DFT results

Formula, Symmetry, Case, Method, Remark, Result
CaBaLi2Sb2, #164, -, HSEsol+SOC, -, calculated bandgap 0.61 eV
elpasolite InNaCs2Br6, -, -, DFT (r2SCAN), without LO-TO splitting, highest phonon wavenumber at q = 0 (without LO–TO splitting) 179 cm-1
Ag4CdN2, R-3m, -, DFT (r2SCAN), -, density of states within about 0.2 eV of the Fermi energy 0.247 states/eV per atom
HgZn2LaSi, #107, -, PET-OMat-S (machine-learned potential), without LO-TO splitting, highest phonon wavenumber at q = 0 (without LO–TO splitting) 280 cm-1
GdTeSe2O, P4/nmm, +1.2% shear strain between [100] and [001], DFT-PBEsol, -, minimum optical phonon frequency ω_min at the Γ point (imaginary modes negative) 35.27 cm-1
In2Al2PSb3, R3m, -, PET-OMat-S (machine-learned potential), -, minimum optical phonon frequency ω_min at the Γ point (imaginary modes negative) 28.27 cm-1
Pb2Zn2CaBa, #164, -, PET-OMAD-S (machine-learned potential), -, volume per atom 27.6 Å³/atom
Cu2AlBa, #160, -, DFT-PBEsol, -, ρ0 × λ (∥ c) 23.23 10⁻¹⁶ Ω m²
Pt2AuIn, P4/mmm, -, PET-OMat-S (machine-learned potential), -, volume per atom 17.2 Å³/atom
AlGaSc2N4, #156, -, hybrid DFT (HSE06), -, volume per atom 12.6 Å³/atom
ZrTiTe4, P2/m, -3% uniaxial strain along [001], BEEF-vdW, -, minimum optical phonon frequency ω_min at the Γ point (imaginary modes negative) 67.67 cm-1
Al2GaN3, #119, ε_biax = -3% in the (001) plane, DFT (LDA), -, CBM effective mass 0.38 m_0
Rb2CsAt3, #164, -, rSCAN, -, volume per atom 57.6 Å³/atom
SnPbSc2O6, #146, ε_biax = +1% in the (0001) plane, SG4, -, volume per atom 13.1 Å³/atom
Au2SiS3, #9, -, DFT-PBEsol, without LO-TO splitting, highest phonon wavenumber at q = 0 (without LO–TO splitting) 560 cm-1
CoNiZn2, P4/mmm, -, HSE03, -, density of states within about 0.2 eV of the Fermi energy 0.333 states/eV per atom; mean Fermi speed 5.353 10⁵ m/s
Zn2OSe, #122, -, PET-OMat-S (machine-learned potential), -, C44 53.08 GPa; Voigt-Reuss-Hill Poisson ratio ν_VRH 0.332; longitudinal wave velocity of the polycrystalline aggregate 4.863 km s⁻¹; polycrystalline transverse sound velocity 2.438 km s⁻¹; ΘD (elastic) 315.8 K
PtTiS2Se2, #12, at the lattice parameters of SnPtS2Se2, hybrid DFT (HSE06), -, calculated lowest direct band-gap energy E_dir 1.056 eV
Bi3AgO6, #10, -, PBEsol+D3(BJ), -, E_form -1.06 eV atom⁻¹
CdBeO2, #122, -2% strain applied along the [100] axis, SCAN+rVV10, -, calculated bandgap 1.82 eV
Ca2AlBiO6, R3, -, DFT-PBEsol, -, CBM effective mass 0.55 m_0
Al5N2PAs2, #160, under an applied pressure of 8 GPa, DFT (r2SCAN), -, relative volume variation -6.726 %
NaSbS, #11, -, HSE12s, -, calculated lowest direct band-gap energy E_dir 0.163 eV
Y3SeP2, #71, -, DFT-PBEsol, -, density of states within about 0.2 eV of the Fermi energy 0.250 states/eV per atom; Voigt–Reuss–Hill shear modulus 60.82 GPa; E_Hill 149.2 GPa; Voigt-Reuss-Hill Poisson ratio ν_VRH 0.227; longitudinal wave velocity of the polycrystalline aggregate 5.837 km s⁻¹; polycrystalline transverse sound velocity 3.470 km s⁻¹
HfSSe, P3m1, "-4.5% biaxial strain in the (0001) plane, other dimensions held", HSE12s, -, calculated bandgap 0.56 eV
Cu2Ga2STe3, C2, "+2% biaxial strain in the (001) plane, other dimensions held", hybrid DFT (HSE06), without LO-TO splitting, highest phonon wavenumber at q = 0 (without LO–TO splitting) 289 cm-1
Zr2CB, #51, -, DFT-PBEsol, -, minimum optical phonon frequency ω_min at the Γ point (imaginary modes negative) 84.93 cm-1
AlAgCo2, #156, +1% strain applied along the [1-100] axis, hybrid DFT (HSE06), -, magnetization M 1.03 Bohr magnetons per atom
Ba3Li2Zn, P4/mmm, -, optB86b-vdW, doubtful: it includes the strain energy of another functional's geometry, E_form -0.05 eV atom⁻¹
MgYCu2, Fm-3m, on the lattice of MgYAu2, hybrid DFT (HSE06), -, density of states within about 0.2 eV of the Fermi energy 0.805 states/eV per atom; mean Fermi speed 5.123 10⁵ m/s
Tl2MgSiS4, #121, -, hybrid DFT (HSE06), -, CBM effective mass 0.29 m_0
CuBa2O3, #71, "uniaxially strained by +1% along [001], zero transverse strain", hybrid DFT (HSE06), -, calculated bandgap 0.00 eV